Calculated properties

tetragonal Ba₂ZnN₂(001)/orthorhombic BiInO₃(110); r2SCAN+rVV10 with HSE06 band edges; ΔEv (Ba₂ZnN₂ relative to BiInO₃): 1.52 eV
Pmn21 Cu2HgSiSe4(010) on I4/mmm Ca4P2O(101); r2SCAN+rVV10 with HSE06 band edges; ΔEv (Cu₂HgSiSe₄ relative to Ca₄P₂O): -0.35 eV; ΔEc (Cu₂HgSiSe₄ relative to Ca₄P₂O): -1.35 eV
orthorhombic ScAlN₂(100) [wurtzite (11-20)]/chalcopyrite ZnSnSb₂(110); r2SCAN+rVV10 with HSE06 band edges; ΔEv (ScAlN₂ relative to ZnSnSb₂): -1.60 eV; ΔEc (ScAlN₂ relative to ZnSnSb₂): 2.24 eV
orthorhombic Ca₂Ge(100)/tetragonal BaHfN₂(001); r2SCAN+rVV10 with HSE06 band edges; ΔEv (Ca₂Ge relative to BaHfN₂): 1.78 eV; ΔEc (Ca₂Ge relative to BaHfN₂): 0.33 eV